At the DFT (r2SCAN) level, the (11-20) surface of Na2PdC2 (P-3m1, No. 164) (4.5 Å film) shows an ionization energy of 3.25 eV. At the HSE06@PBE level, the (110) surface of aluminium nitride (AlN) (F-43m, No. 216) (4.6 Å film) shows an ionization energy of 6.04 eV. In experiments on AlN (P63mc), the ionisation energy is 9.5 eV (air-exposed epitaxial film, unchanged after sputter and anneal, synchrotron ARUPS). At the HSE06@PBE level, the (11-20) surface of alpha-germanium(II) telluride (R3m, No. 160) (16.6 Å film) shows an ionization energy of 4.81 eV. At the DFT-LDA level, the (110) surface of Na2PtH6 (Fm-3m) (7.7 Å film) shows an ionization energy of 6.32 eV. At the HSE06@PBE level, the (11-20) surface of BaCa2S3 (P-3m1, No. 164) (8.3 Å film) shows an ionization energy of 4.92 eV. At the hybrid DFT (HSE06) level, neutral antisite selenium on the tin sublattice (Se_{Sn}) in a sheet of SnSSe (under +2.4% of biaxial strain in its plane, 36-atom cell) (remark: doubtful) shows an ionization energy of 6.78 eV. According to PBE0@PBE, the (11-20) surface of SrMg2N2 (P-3m1, No. 164) (7.3 Å film) has an ionization energy of 4.51 eV. At the DFT (PBEsol) level, a (100) film of InGaO3 (about 13 Å thick (on the ordered crystal's own axes), with Sc for the outermost In) shows an ionization energy of 6.45 eV.